Computed values

Calculations on the (10-10) surface of Mg3ZnAl3Ge2 in P-62m (17.5 Å film) with r²SCAN-L yield an E_vac − E_F of 3.76 eV.
With r²SCAN+rVV10, we obtain for the (100) surface of BaNi2Ga2 in I4/mmm (4.2 Å film) an E_vac − E_F of 2.63 eV.
Calculations on the (001) surface of Ni8ZnSi2 in Immm (10.6 Å film) with PBEsol yield an E_vac − E_F of 5.05 eV.
Calculations on the (001) surface of V2Mo5 in C2/m (6.8 Å film) with r2SCAN yield an E_vac − E_F of 3.72 eV.
Calculations on a (010) surface slab of ZrAuInTe₃ (thickness ≈ 8 Å, indices referred to the ordered cell, Ag substituted for the outermost In) with HSE06 (remark: doubtful) yield an E_vac − E_F of 4.28 eV.
With HSE06, we obtain for a (001)-oriented surface of AuPd₈Fe₂ in C2/m (t_film = 11.8 Å) an E_vac − E_F of 4.40 eV.
With r2SCAN, we obtain for the (010) surface of AgSn2Se3 in Immm (8.6 Å film) an E_vac − E_F of 4.45 eV.
With r²SCAN+rVV10, we obtain for a Br substitutional on S (Br_S) (next to 1 Hf and 2 Zr) in a sheet of TaZrHfS₆ (1 out of 18) (remark: doubtful: the cells may differ in a second way, such as a distortion that only some of them made, so their differences needn't come from the stated change) an E_vac − E_F of 5.12 eV.
With HSE06, we obtain for a (100)-oriented surface of Cu₂BaSi in Pmmn (t_film = 12.5 Å) an E_vac − E_F of 2.82 eV.
With LDA, we obtain for a (100)-oriented surface of UBaTe₄ in C2/m (t_film = 18.4 Å) an E_vac − E_F of 4.06 eV.
With PBEsol, we obtain for a (110)-oriented surface of SnWS₃Se in Imm2 (t_film = 15.3 Å) an E_vac − E_F of 5.43 eV.
Calculations on a (001)-oriented surface of NpSi in Cmcm (t_film = 17.0 Å) with HISS yield an E_vac − E_F of 3.97 eV.